DFT results

Crystal	Space group	Case	Functional	Remark	Result
orthorhombic Ti3Ir2NiZnAl2	Amm2	-	vdW-DF-cx	-	electronic density of states near the Fermi level (within about 0.2 eV) 0.592 states/eV per atom
tetragonal Cs2AuCdI	P4/nmm	under 2 GPa	HSE06	-	electronic density of states near the Fermi level (within about 0.2 eV) 0.244 states/eV per atom
orthorhombic Ta4CuNiAl4	Amm2	-	r2SCAN+rVV10	-	electronic density of states near the Fermi level (within about 0.2 eV) 0.569 states/eV per atom
hexagonal La2GaAl2Ge	P-6m2	+0.5% isotropic strain within the (0001) plane	GGA-PBEsol	-	electronic density of states near the Fermi level (within about 0.2 eV) 0.446 states/eV per atom; E(ε) − E(0) 0.633 meV/atom; average of the two in-plane principal stresses (tension taken as positive) 0.870 GPa
hexagonal plutonium trichloride	P63/m	+4.5% biaxial strain in (0001), no Poisson relaxation	BLYP+U	doubtful	electronic density of states near the Fermi level (within about 0.2 eV) 1.149 states/eV per atom; spin polarization P close to the Fermi level 100 %
tetragonal SrPdGa3	I4mm	-	AM05	-	electronic density of states near the Fermi level (within about 0.2 eV) 0.421 states/eV per atom
cubic VIr3	Pm-3m	-	GGA-PBEsol	-	electronic density of states near the Fermi level (within about 0.2 eV) 0.552 states/eV per atom; average electron speed at the Fermi level 4.756 10⁵ m/s
orthorhombic PtPbSeTe	Pmn21	-	r2SCAN+rVV10	-	electronic density of states near the Fermi level (within about 0.2 eV) 0.377 states/eV per atom
A15 V3Sn	-	-1.5% [110] uniaxial strain	PBEsol+SOC	-	electronic density of states near the Fermi level (within about 0.2 eV) 1.587 states/eV per atom
AlBiS2	P2/c	-	OFR2	-	electronic density of states near the Fermi level (within about 0.2 eV) 0.114 states/eV per atom
trigonal LaZrCo2Si2	P-3m1	-3% biaxial strain in (0001), no Poisson relaxation	HSE12s+SOC	-	electronic density of states near the Fermi level (within about 0.2 eV) 0.430 states/eV per atom; E(ε) − E(0) 28.63 meV/atom; average of the two in-plane principal stresses (tension taken as positive) -8.915 GPa
ZrMo2SiC4	P3m1	-0.5% biaxial strain in the (10-10) plane	TPSS	-	electronic density of states near the Fermi level (within about 0.2 eV) 0.338 states/eV per atom